Calculated properties

MgPtGa3 in I4mm, (100) surface, 5.7 Å film by MS-B86bl -> work function 3.88 eV
Ni6In2N(111) surface in Fm-3m, cubic, 8.7 Å slab by r2SCAN+rVV10 -> work function 4.89 eV
HfNb2Sn(100) surface in P21/m, monoclinic, 12.7 Å slab by r2SCAN+SOC -> work function 3.84 eV
ordered Sc0.2In0.8N, slab model of the (100) surface, film thickness ~7 Å, {310}-oriented with respect to the parent cubic axes by LDA -> work function 4.58 eV
Ti2IrSi2 in P4/mbm, (100) surface, 9.1 Å film by r2SCAN -> work function 4.25 eV
Ti6Pb2O in P-3m1, (10-10) surface, 20.6 Å film by LDA -> work function 4.24 eV
TaNi3(0001) surface in R-3m, rhombohedral, 12.8 Å slab by HSE06 -> work function 5.02 eV
MnFe2Ni3 in P4/mmm, (101) surface, 4.8 Å film by LDA -> work function 4.47 eV